Simulation summary

| compound | case | functional | remark | result |
|---|---|---|---|---|
| amorphous In-Ga mixed oxide with a molar In-to-Ga ratio of 1:2 | O atom (neighbours Ga at 1.87 Å (which has 4 O), Ga at 1.88 Å (4 O), Ga at 1.97 Å (4 O)), defect-free, quenched sample 8, 1 eV broadening, energy scale calibrated to ZnO's measured peak | LAK with a full core hole on r2SCAN geometries | not checked against measurements; a learned potential made the glass | O K-edge XANES peak height (absolute cross section, peak 1 of 2) 1.65 Mb; absolute height of the 2nd of 2 peaks in the oxygen K-edge absorption spectrum 0.39 Mb |
| amorphous In-Ga-Zn-O (In:Ga:Zn = 2:1:3) | O atom (neighbours Ga at 1.79 Å (which has 4 O), In at 2.15 Å (6 O), In at 2.16 Å (6 O); 3.67 Å from the defect) at an O vacancy (charge 0; the missing O was bonded to 1 In and 2 Zn; nearest metals In at 1.2 Å, Zn at 2.3 Å, Zn at 2.4 Å, In at 3.0 Å and Zn at 3.1 Å), 1 eV broadening, energy scale calibrated to ZnO's measured peak | LAK with a full core hole on r2SCAN geometries | not checked against measurements; a learned potential made the glass; includes a lasting rearrangement of the glass | O K-edge XANES peak height (absolute cross section, peak 1 of 3) 0.93 Mb; absolute height of the 2nd of 3 peaks in the oxygen K-edge absorption spectrum 0.74 Mb; O K-edge XANES peak cross-section (peak 3 of 3) 0.77 Mb |
| amorphous Ga-Zn mixed oxide with a molar Ga-to-Zn ratio of 1:1 | O atom (neighbours Zn at 1.95 Å (which has 4 O), Ga at 1.97 Å (4 O), Zn at 2.00 Å (4 O), Ga at 2.01 Å (4 O); 2.06 Å from the defect) at an O vacancy (charge +2; the missing O was bonded to 1 Ga and 2 Zn; nearest metals Ga at 1.8 Å, Zn at 2.1 Å, Zn at 2.2 Å, Ga at 3.2 Å and Zn at 3.5 Å), 1 eV broadening, energy scale calibrated to ZnO's measured peak | LAK with a full core hole on r2SCAN geometries | not checked against measurements; a learned potential made the glass | O K-edge XANES peak height (absolute cross section, peak 1 of 3) 1.45 Mb; absolute height of the 2nd of 3 peaks in the oxygen K-edge absorption spectrum 1.24 Mb; O K-edge XANES peak cross-section (peak 3 of 3) 0.43 Mb |
| amorphous In-Ga-Zn-O (In:Ga:Zn = 1:3:6) | O atom (of a hydroxyl; neighbours Ga at 1.93 Å (which has 4 O), Ga at 1.98 Å (4 O); H at 0.975 Å; 0.98 Å from the defect) at interstitial H (charge +1; as a hydroxyl; nearest metals Ga at 2.4 Å, Ga at 2.5 Å, Zn at 2.8 Å, In at 3.4 Å and Zn at 3.5 Å), 1 eV broadening, energy scale calibrated to ZnO's measured peak | r2SCAN with a full core hole | not checked against measurements; a learned potential made the glass | O K-edge XANES peak height (absolute cross section, peak 1 of 2) 2.08 Mb; absolute height of the 2nd of 2 peaks in the oxygen K-edge absorption spectrum 0.51 Mb |